DFT results

zinc-blende GaAs (F-43m), Be on Ga's site next to interstitial Li, charge 0, atom: As with 1 Be at 2.35 Å, 3 Ga at 2.46 to 2.49 Å and 1 Li at 2.68 Å, 2.3 Å from the defect | PBEsol ΔSCF on r2SCAN geometries (remark: such values missed their lab check; one k-point can split like atoms by about 0.3 eV) | As 3d core-level shift relative to the perfect crystal: -0.08 eV